Computed values

LiRa4Bi3O12 [Im-3m, #229] by r2SCAN -> energy of formation -1.9 eV/atom
RbBaTaS4 [P21/m, #11] by r2SCAN+rVV10 -> electrons per atom (filled shells, Rb 4p) 6.0, band centre from the valence band top (filled shells, Rb 4p) -9.69 eV, electrons per atom (filled shells, Ba 5p) 6.0, band centre from the valence band top (filled shells, Ba 5p) -11.75 eV, electrons per atom (filled shells, Ta 5d) 3.7, electrons per atom (filled shells, S 3p) 4.8
MgHg2Cl6 [P-1] by r2SCAN+rVV10 -> energy above hull 35 meV/atom, cohesive energy 2.51 eV/atom, density 4.74 g/cm³, formation energy with spin-orbit coupling -1.266 eV/atom
Sr2HfZrAs4 [P2/m, #10] by r2SCAN -> states at the Fermi level per eV per atom of its element (Sr 4d) 0.080, states at the Fermi level per eV per atom of its element (Hf 5d) 0.13, states at the Fermi level per eV per atom of its element (Zr 4d) 0.18, states at the Fermi level per eV per atom of its element (As 4s) 0.001, states at the Fermi level per eV per atom of its element (As 4p) 0.085
LaPd7Zn5 [Imm2, #44] by r2SCAN -> mean Bader charge (La) 1.61 e, mean Bader charge (Pd) -0.44 e, mean Bader charge (Zn) 0.29 e
Zr3GeN [Cmcm, #63] by r2SCAN -> energy of formation -1.3 eV/atom
Ti3TaAl2 [P-3m1] by r2SCAN -> nearest neighbours (Ti–Al) 2.64 Å, nearest neighbours (Ti–Ta) 2.74 Å
Ti2Nb5Rh [Pbam] by r2SCAN -> colour CIELAB (L*) 82, colour CIELAB (a*) 1, colour CIELAB (b*) 5, colour CIELAB (C*) 5
La6Bi2SbSe3 [C2/m] by r2SCAN+rVV10 -> mean Bader charge (La) 1.56 e, mean Bader charge (Bi) -1.59 e, mean Bader charge (Sb) -1.69 e, mean Bader charge (Se) -1.48 e
Sr2CaRh4As3 [P-4m2, #115] by r2SCAN -> field gradient Vzz (Sr) 3.25 ×10²¹ V/m², field gradient's asymmetry (Sr) 0.67, quadrupole coupling size (Sr) 23.9 MHz, highest NQR line (Sr) 3.84 MHz, field gradient Vzz (Ca) 3.01 ×10²¹ V/m², field gradient's asymmetry (Ca) 0.00
In2Sn2Se5 [C2/m, #12] by r2SCAN+rVV10 shifted to the HSE06 gap -> refractive index at 589 nm (along b) 3.26, refractive index at 589 nm (at 44° from a) 3.22, refractive index at 589 nm (at 11° from c) 4.61
Mg8InGa5 [I-4, #82] by r2SCAN -> unscreened plasma energy of free electrons 4.80 eV, least unscreened plasma energy over polarisations 4.63 eV, lowest plasmon 12.36 eV, plasmonic quality −ε1/ε2 at 633 nm 1.5, sunlight absorbed by an opaque piece 17 %, daylight through a 10 nm film 17 %
Nb14RhSn [Cmmm, #65] by r2SCAN -> interband ε2 (0.5 eV) 154, interband ε2 (0.75 eV) 85, interband ε2 (1 eV) 56, interband ε2 (1.25 eV) 43, interband ε2 (1.5 eV) 35, interband ε2 (2 eV) 25
La2YNi [Cmcm, #63] by r2SCAN -> mean Bader basin volume (La) 29.4 Å³, mean Bader basin volume (Y) 27.8 Å³, mean Bader basin volume (Ni) 28.4 Å³
dilithium phosphate [Pmn21, #31] by r2SCAN -> electrons per atom (filled shells, H 1s) 0.3, band centre from the valence band top (filled shells, H 1s) -7.56 eV, electrons per atom (filled shells, P 3p) 1.1, band centre from the valence band top (filled shells, P 3p) -4.85 eV, electrons per atom (filled shells, O 2p) 5.1, band centre from the valence band top (filled shells, O 2p) -2.77 eV
Ti3Cu4Si6 [I4/mmm, #139] by r2SCAN -> nearest neighbours (Si–Si) 2.25 Å, nearest neighbours (Cu–Si) 2.31 Å, nearest neighbours (Ti–Si) 2.61 Å
MgPd14Sn [P4/mmm, #123] by r2SCAN -> states at Fermi level with spin-orbit coupling 1.03 per eV per atom
Mg2ZrS4 [Cmcm, #63] by r2SCAN -> mean Bader basin volume (Mg) 5.5 Å³, mean Bader basin volume (Zr) 13.1 Å³, mean Bader basin volume (S) 26.9 Å³
HfV2 [I4122, #98] by r2SCAN (remark: metallic, and in good metals electrons carry most of the heat) -> bulk over shear modulus 3.37, longitudinal sound speed 4.21 km/s, transverse sound speed 1.94 km/s, mean sound speed 2.19 km/s, Debye temperature 254 K, minimum lattice thermal conductivity 0.69 W/(m K); vs experimental value: HfV2 (Laves phase, Fd-3m): Debye temperature = 187 K (calorimetric)
Ti6PdIn [Pm-3] by r2SCAN -> shear modulus 55.1 GPa, Young's modulus 143 GPa, Poisson ratio 0.30, density 6.21 g/cm³, hydrostatic bulk modulus 119 GPa, universal anisotropy index 0.09
KGa(SeO4)2 [C2/m, #12] by r2SCAN -> distance to the next valence band 0.11 eV
Ba2MoN3 [P-1, #2] by r2SCAN -> shear modulus 32.0 GPa, Young's modulus 84.4 GPa, Poisson ratio 0.32, density 5.84 g/cm³, hydrostatic bulk modulus 76.6 GPa, universal anisotropy index 0.59
Cs2CaCuBr5 [Cmc21, #36] by r2SCAN+rVV10 -> energy of formation -1.8 eV/atom
MgNiCo3O8 [R-3m, #166] by r2SCAN+U -> energy of formation -1.3 eV/atom
cupric tungstate [P-1, #2] by r2SCAN+U -> energy of formation -1.7 eV/atom
YRh2Si4 [Pnma] by r2SCAN -> field gradient Vzz (Y) 3.68 ×10²¹ V/m², field gradient's asymmetry (Y) 0.10
Sc6Ni2Au [Immm, #71] by r2SCAN -> mean Bader charge (Sc) 1.18 e, mean Bader charge (Ni) -2.08 e, mean Bader charge (Au) -2.90 e
AgAlGeO4 [I-4] by r2SCAN -> gap slope with pressure -18.2 meV/GPa, theoretical gap slope with log volume 1.43 eV, theoretical least direct gap slope with log volume 0.36 eV, hydrostatic bulk modulus 78.5 GPa
Ca2Rh3As2 [C2/m, #12] by r2SCAN -> volume 19 Å³/atom
MgCd2UO6 [P21/c] by r2SCAN -> volume 12 Å³/atom
TiPd2Au [P4/mmm, #123] by r2SCAN -> reflectance (450 nm) 60 %, reflectance (550 nm) 52 %, reflectance (633 nm) 57 %, reflectance (650 nm) 56 %
C20H22N2O10S2Zn [C2/m] by r2SCAN+rVV10 -> nearest neighbours (H–O) 0.98 Å, nearest neighbours (H–C) 1.08 Å, nearest neighbours (N–C) 1.34 Å, nearest neighbours (C–C) 1.37 Å, nearest neighbours (O–S) 1.46 Å, nearest neighbours (N–Zn) 2.09 Å